Simulation summary

ωB97X-D3(BJ) predicts that the post-reactive complex in the gas-phase reaction of RuO(OH)2F2 with H2O to give RuO(OH)3F and HF (singlet state) has an entropy at 298 K and 1 bar relative to the separated reactants of -137.5 J/(mol K), a O-O distance (additional bond between the two reactants) of 2.91 Å, a O-O Mayer bond order (additional bond between the two reactants) of 0.13 and a total Hirshfeld charge on the first reactant's atoms of 0.03 e.
ωB97X-D3(BJ) gives the reactant complex of the gas-phase protolysis Sc(N(CH3)2)3 + CH3OH → Sc(N(CH3)2)2(CH3O) + HN(CH3)2 (singlet state) an entropy at 298 K and 1 bar relative to the separated reactants of -144.8 J/(mol K) and a total Hirshfeld charge on the first reactant's atoms of -0.25 e.
ωB97X-D3(BJ) gives the reactant complex of the gas-phase ligand exchange Hf(N(CH3)2)3Cp + AlCl3 → Hf(N(CH3)2)3Cl + AlCpCl2 (singlet state) an entropy at 298 K and 1 bar relative to the separated reactants of -221.4 J/(mol K), a N-Al distance (additional bond between the two reactants) of 1.89 Å, a N-Al Mayer bond order (additional bond between the two reactants) of 0.75 and a total Hirshfeld charge on the first reactant's atoms of 0.19 e.
ωB97X-D3(BJ) predicts that the reactant complex of the gas-phase protolysis In(CH3)2F + HF → In(CH3)F2 + CH4 (singlet) has an entropy at 298 K and 1 bar relative to the separated reactants of -134.6 J/(mol K), a F-H distance (additional bond between the two reactants) of 1.32 Å, a F-H Mayer bond order (additional bond between the two reactants) of 0.30 and a total Hirshfeld charge on the first reactant's atoms of 0.08 e.
ωB97X-D3(BJ) predicts that the reactant complex of the gas-phase ligand exchange Pt(acac)2 + BCl3 → Pt(acac)Cl + BCl2OC(CH3)(CHC(CH3)(O)) (singlet; acac: acetylacetonate) has an entropy at 298 K and 1 bar relative to the separated reactants of -169.1 J/(mol K) and a total Hirshfeld charge on the first reactant's atoms of 0.43 e.
ωB97X-D3(BJ) predicts that the product complex of the gas-phase ligand exchange Mo((CH3)3CN)2(N(CH3)2)2 + AlH3 → MoH((CH3)3CN)2(N(CH3)2) + AlH2(N(CH3)2) (singlet state) has an entropy at 298 K and 1 bar relative to the separated reactants of -201.8 J/(mol K), a N-Al distance (additional bond between the two reactants) of 1.93 Å, a N-Al Mayer bond order (additional bond between the two reactants) of 0.64 and a total Hirshfeld charge on the first reactant's atoms of 0.16 e.
ωB97X-D3(BJ) predicts that an intermediate of the gas-phase insertion MoI4 + SiF2 → Mo(SiF2I)I3 (triplet, with both the old and the new bonds, off the path) has an entropy at 298 K and 1 bar relative to the separated reactants of -154.5 J/(mol K), a I-Si distance (additional bond between the two reactants) of 2.76 Å, a I-Si Mayer bond order (additional bond between the two reactants) of 0.43, a total Hirshfeld charge on the first reactant's atoms of 0.03 e and a net spin population on the first reactant's atoms of 1.95.
ωB97X-D3(BJ) gives the reactant complex of the gas-phase protolysis W(NH2)2Br3 + NH3 → W(NH2)3Br2 + HBr (doublet) an entropy at 298 K and 1 bar relative to the separated reactants of -143.1 J/(mol K), a total Hirshfeld charge on the first reactant's atoms of -0.25 e and a net spin population on the first reactant's atoms of 0.99.
ωB97X-D3(BJ) gives the pre-reaction complex of the gas-phase protolysis ScCl3 + HBr → ScBrCl2 + HCl (singlet state) an entropy at 298 K and 1 bar relative to the separated reactants of -113.7 J/(mol K) and a total Hirshfeld charge on the first reactant's atoms of -0.31 e.
ωB97X-D3(BJ) gives the product complex of the gas-phase abstraction NbH3Cp2 + O → NbH2Cp2 + OH (triplet multiplicity) an entropy at 298 K and 1 bar relative to the separated reactants of -87.9 J/(mol K), a total Hirshfeld charge on the first reactant's atoms of 0.20 e and a net spin population on the first reactant's atoms of 1.04.
ωB97X-D3(BJ) (ωB97X-V for some structures) predicts that the encounter complex of Ni(acac)2 and HN(CH3)2 prior to gas-phase protonolysis of an acac ligand, forming Ni(N(CH3)2)(acac) + Hacac (triplet; Hacac: acetylacetone (enol), acac: acetylacetonate) (remark: a ground state's spin is unsure) has an entropy at 298 K and 1 bar relative to the separated reactants of -183.1 J/(mol K).
ωB97X-D3(BJ) predicts that the entrance-channel complex of the gas-phase Ti(CH3)Cl3 + SiH3 → Ti(CH3)Cl2 + SiH3Cl abstraction (multiplicity: doublet) has an entropy at 298 K and 1 bar relative to the separated reactants of -137.6 J/(mol K), a Ti-Si distance (additional bond between the two reactants) of 2.91 Å, a Ti-Si Mayer bond order (additional bond between the two reactants) of 0.33, a total Hirshfeld charge on the first reactant's atoms of -0.06 e and a net spin population on the first reactant's atoms of 0.36.
ωB97X-D3(BJ) predicts that the entrance-channel complex of the gas-phase TaH3(CH3O)2 + BH3 → TaH4(CH3O) + BH2OCH3 exchange reaction (singlet state) has an entropy at 298 K and 1 bar relative to the separated reactants of -151.1 J/(mol K), a Ta-B distance (additional bond between the two reactants) of 2.30 Å, a Ta-B Mayer bond order (additional bond between the two reactants) of 0.52, a H-B distance (additional bond between the two reactants) of 1.26 Å, a H-B Mayer bond order (additional bond between the two reactants) of 0.64 and a total Hirshfeld charge on the first reactant's atoms of 0.20 e.
ωB97X-D3(BJ) predicts that an intermediate of the gas-phase ligand exchange Sc(N(CH3)2)3 + AlCl3 → Sc(N(CH3)2)2Cl + Al(N(CH3)2)Cl2 (singlet state, after bond formation but before bond cleavage) has an entropy at 298 K and 1 bar relative to the separated reactants of -184.4 J/(mol K) and a total Hirshfeld charge on the first reactant's atoms of 0.14 e.
ωB97X-D3(BJ) predicts that the product complex of the gas-phase protolysis Rh(C2H4)2Cp + PH3 → Rh(C2H4)2(PH2) + CpH (singlet) has an entropy at 298 K and 1 bar relative to the separated reactants of -156.0 J/(mol K) and a total Hirshfeld charge on the first reactant's atoms of 0.07 e.
ωB97X-D3(BJ) predicts that the reactant complex of the gas-phase reaction Ru(cyclo[CHCHCHCHN])(EtCp) + SiH(OSiH3)3 → RuH(cyclo[CHCHCHCHN]) + Si(OSiH3)3(cyclo[C(CH2CH3)CHCHCHCH]) (singlet; second reactant: a molecular model of a hydride; surface modeled: silica) has an entropy at 298 K and 1 bar relative to the separated reactants of -186.9 J/(mol K) and a total Hirshfeld charge on the first reactant's atoms of 0.12 e.